[HSE] Nb5Pd4Au (P4/mmm): calculated bandgap = 0.0 eV